Ag2TiSe3 (Imm2, No. 44) was studied in optB88-vdW, where its ΔH_f equals -0.51 eV atom⁻¹.

Within DFT (r2SCAN), CaAl2Se4 (I422) is found to have a ΔH_f of -1.38 eV atom⁻¹.

ordered ScTe0.5S0.5 (R-3m, No. 166) was studied in r2SCAN+rVV10+SOC, where its ΔH_f equals -1.78 eV atom⁻¹.

LiAgP2 (C2/m, No. 12) was studied in PET-MAD-S 1.6 (machine-learned potential), where its ΔH_f equals -0.26 eV atom⁻¹.

Na2LiAg3C6 (R32) was studied in vdW-DF2, where its ΔH_f equals 0.04 eV atom⁻¹.

Within hybrid DFT (HSE06), LiInS2 (P-4m2, No. 115) is found to have a ΔH_f of -1.06 eV atom⁻¹.

ordered YAs0.25Sb0.75 (Cmmm, No. 65) was studied in DFT (LDA), where its ΔH_f equals -1.35 eV atom⁻¹.

Within DFT-PBEsol, PbCd2SSe2 (P-3m1) is found to have a ΔH_f of -0.50 eV atom⁻¹.

Within DFT-PBEsol, Sr2PdH4 (I4/mmm, No. 139) is found to have a ΔH_f of -0.58 eV atom⁻¹.

ordered Rb0.5K0.5AuC2 (I4/mmm, No. 139) was studied in PET-OMat-S+D3(BJ) (machine-learned potential), where its ΔH_f equals 0.22 eV atom⁻¹.

Li2SiSe3 (Cc, No. 9) was studied in r2SCAN+D3(BJ), where its ΔH_f equals -1.00 eV atom⁻¹.

LaRh2SiAs (I4mm) was studied in PET-OMAD-S (machine-learned potential), where its ΔH_f equals -1.06 eV atom⁻¹.

BeZn3Se3Te (R3m, No. 160) was studied in hybrid DFT (HSE06), where its ΔH_f equals -0.74 eV atom⁻¹.

Within hybrid DFT (HSE06), Sr2PdZn (R3m) is found to have a ΔH_f of -0.51 eV atom⁻¹.

ZrPtPdZn (Imm2, No. 44) was studied in DFT (r2SCAN), where its ΔH_f equals -0.82 eV atom⁻¹.

Within DFT (LDA), SrHfPt2 (P4/mmm, No. 123) is found to have a ΔH_f of -0.98 eV atom⁻¹.

In4AlPSb4 (I-4m2) was studied in DFT (LDA) (remark: doubtful: it includes the strain energy of another functional's geometry), where its ΔH_f equals -0.09 eV atom⁻¹.

Within DFT-PBEsol, ordered Ba2Si0.5Ge0.5O2Se2 (Pm, No. 6) is found to have a ΔH_f of -2.11 eV atom⁻¹.

Within DFT (r2SCAN), In2SSe2 (R-3m, No. 166) (remark: doubtful: it includes the strain energy of another functional's geometry) is found to have a ΔH_f of -0.66 eV atom⁻¹.

Within vdW-DF3-opt2, Cu5Si (P-62m, No. 189) (remark: doubtful: it includes the strain energy of another functional's geometry) is found to have a ΔH_f of -0.04 eV atom⁻¹.

Within hybrid DFT (HSE06), Ti2WCu6 (P6/mmm, No. 191) (remark: doubtful: it includes the strain energy of another functional's geometry) is found to have a ΔH_f of 0.10 eV atom⁻¹.

BaPtAs2 (P2/m) was studied in DFT-PBEsol, where its ΔH_f equals -0.85 eV atom⁻¹.

Within DFT-PBEsol, CsTaOCl4 (C2, No. 5) is found to have a ΔH_f of -1.94 eV atom⁻¹.

ScAl4Sb5 (I-4, No. 82) was studied in DFT-PBEsol, where its ΔH_f equals -0.14 eV atom⁻¹.